Simulation summary

Formula  Space group  Theory  Result
Ta2In2O2BrCl7  P1  hybrid DFT (HSE06)  computed minimum direct energy gap 2.050 eV
Hf2Mn4Al3  P-3m1  MN15-L  net magnetic moment μ 1.22 Bohr magnetons per atom
TaAsSe  P4/nmm  MACE-MPA-0 (machine-learned potential)  volume 18.1 Å^3/atom
AgCu4NiAl2  Pm  DFT (r2SCAN)  mean Al-site bond distance (CN = 12) 2.616 Å